Simulation summary

zinc-blende GaAs (F-43m), Sn on Ga's site next to interstitial H, charge +1, spin 1/2, about C3v symmetry, nucleus: As with 4 Ga at 2.45 Å, 6.22 Å from the atom with the most spin, mean of 3 alike
functional: HSE06
remark: this charge is never the stable one
quadrupole coupling constant e²qQ/h of ⁷⁵As: 7.86 MHz
asymmetry parameter η: 0.50
net spin within the atom's Voronoi cell: 0.019 electrons
local s-channel spin population (PAW-sphere projection): 0.001 electrons
p-projected spin magnetization within the atom's PAW sphere: 0.010 electrons

gaseous Te(NEt2), name: (diethylamido)tellurium
functional: ωB97M-V//ωB97X-D3(BJ)
remark: not checked against measurements; a ground state's spin is unsure; spin-contaminated
adiabatic ionization energy (AIE): 7.33 eV

RuO2 (P42/mnm), C bound to the Ru vacancy, C neighboring 3 O, incl. Ru vacancy formation, μ_C from CH4 with H2 as product, μ_Ru from pure Ru
functional: r2SCAN
remark: not checked against measurements; run without spin, though r2SCAN would give the crystal moments
solution energy without ZPE correction: 3.49 eV
E_sol (with ZPE): 3.01 eV

monoclinic ZrO2, arsenic-for-oxygen substitution, oxygen site having 4 zirconium neighbours, mean distance 2.21 Å, excess of spin-up over spin-down worth 0 μB at charge +5 and 1 μB at charge +4, charge +5 relaxed to a metastable form
functional: HSE06
remark: it has rearranged away from the named sites; one charge is never the lowest (negative U); an unsure charge correction
trap level Et − Ev (5+/4+): 1.80 eV
trap depth Ec − Et (5+/4+): 3.49 eV